r²SCAN predicts that CuIn$_{4}$SbS$_{8}$ [R3m, rhombohedral] has a calculated band gap including spin-orbit coupling of 0.00 eV.

r²SCAN predicts that Zr$_{6}$RuTe$_{2}$ [P-62m, hexagonal] has a calculated band gap including spin-orbit coupling of 0.00 eV.

r²SCAN predicts that Rh$_{3}$InSnSe$_{2}$ [R-3m, rhombohedral] has a calculated band gap including spin-orbit coupling of 0.00 eV.

r²SCAN predicts that NaPt3O4 [Pm-3n] has a calculated band gap including spin-orbit coupling of 0.00 eV.

r2SCAN+rVV10 predicts that rock salt NdTe (remark: 4f levels left out) has a calculated band gap including spin-orbit coupling of 0.00 eV.

r²SCAN gives BiMg2O4 [Fd-3m] a calculated band gap including spin-orbit coupling of 0.00 eV.

r2SCAN+rVV10 predicts that Ge$_{5}$Te$_{6}$ [R-3m, rhombohedral] has a calculated band gap including spin-orbit coupling of 0.00 eV.